MgCdSi₂P₄ [I-4, #82], Al dopant on a Si site by r²SCAN, against HSE06's band edges -> donor ionisation energy (E_C − E_D) 1.84 eV, acceptor ionisation energy (E_A − E_V) 0.27 eV, deepest defect level measured from the nearest band edge 0.27 eV
SrBi₂O₄ [C2/m, #12], Co dopant on a Bi site by r²SCAN+rVV10, against HSE06's band edges -> donor ionisation energy (E_C − E_D) 2.46 eV, acceptor ionisation energy (E_A − E_V) 2.40 eV, deepest defect level measured from the nearest band edge 1.34 eV, defect-related photoluminescence (PL) peak energy 1.38 eV, classical energy barrier to non-radiative capture at the defect 0.47 eV
Mg₂Ge₂As₃P [C2, #5], Te in an interstitial position by r²SCAN, against HSE06's band edges -> donor ionisation energy (E_C − E_D) 1.28 eV, acceptor ionisation energy (E_A − E_V) 1.56 eV, deepest defect level measured from the nearest band edge 0.49 eV
Sr₃MoO₆ [R-3, #148], Se in an interstitial position by r²SCAN, against HSE06's band edges -> donor ionisation energy (E_C − E_D) 1.31 eV, deepest defect level measured from the nearest band edge 1.56 eV
Mg₂GaSbN₄ [Pmn2₁, #31], Co in an interstitial position by r²SCAN, against HSE06's band edges -> donor ionisation energy (E_C − E_D) 0.01 eV, deepest defect level measured from the nearest band edge 1.23 eV
HgGa4Sb4Te [R3m], interstitial Ca by a hydrogen-like model (on r²SCAN's band mass) (remark: a hydrogen-like estimate) -> donor ionisation energy (E_C − E_D) 0.00 eV, deepest defect level measured from the nearest band edge 0.01 eV
perovskite YGaO3 [Pnma], interstitial Au by r²SCAN, against HSE06's band edges -> donor ionisation energy (E_C − E_D) 1.22 eV, acceptor ionisation energy (E_A − E_V) 4.59 eV, deepest defect level measured from the nearest band edge 1.98 eV
Sb8Se9S3 [P-1], interstitial Na by r²SCAN+rVV10, against HSE06's band edges -> donor ionisation energy (E_C − E_D) 0.11 eV, acceptor ionisation energy (E_A − E_V) 1.38 eV, deepest defect level measured from the nearest band edge 0.11 eV
Ag₂GeS₃ [Cmc2₁, #36], Ga dopant on a Ge site by r²SCAN, against HSE06's band edges -> donor ionisation energy (E_C − E_D) 1.58 eV, deepest defect level measured from the nearest band edge 0.19 eV, acceptor ionisation energy (E_A − E_V) 0.19 eV, classical energy barrier to non-radiative capture at the defect 5.94 eV, acceptor-related photoluminescence band maximum ħω_max 1.37 eV
pyrochlore Sc₂Si₂O₇ [Fd-3m, #227], Cl in an interstitial position by r²SCAN, against HSE06's band edges -> donor ionisation energy (E_C − E_D) 2.67 eV, acceptor ionisation energy (E_A − E_V) 3.00 eV, deepest defect level measured from the nearest band edge 2.67 eV
β′-MoO₃ [P2₁/c, #14], As dopant on a Mo site by r²SCAN, against HSE06's band edges -> donor ionisation energy (E_C − E_D) 1.33 eV, acceptor ionisation energy (E_A − E_V) 1.50 eV, deepest defect level measured from the nearest band edge 1.33 eV
ScSbS₃ [Pnma, #62], Sb-on-Sc antisite by r²SCAN+rVV10, against HSE06's band edges -> donor ionisation energy (E_C − E_D) 1.45 eV, deepest defect level measured from the nearest band edge 0.67 eV
3C-SiC [F-43m], V on Si's site by r²SCAN, against HSE06's band edges -> donor ionisation energy (E_C − E_D) 0.83 eV, deepest defect level measured from the nearest band edge 0.83 eV
MgCdSi₂As₄ [I-4, #82], Tl dopant on a Cd site by r²SCAN, against HSE06's band edges -> donor ionisation energy (E_C − E_D) 0.43 eV, deepest defect level measured from the nearest band edge 0.43 eV
MgZnSe2 [Pmn21], Sb on Se's site by r²SCAN+rVV10, against HSE06's band edges -> donor ionisation energy (E_C − E_D) 2.27 eV, acceptor ionisation energy (E_A − E_V) 1.36 eV, deepest defect level measured from the nearest band edge 1.36 eV
Pb₂Se₅ [P1, #1], K in an interstitial position by r²SCAN+rVV10, against HSE06's band edges -> donor ionisation energy (E_C − E_D) 0.51 eV, acceptor ionisation energy (E_A − E_V) 0.20 eV, deepest defect level measured from the nearest band edge 0.20 eV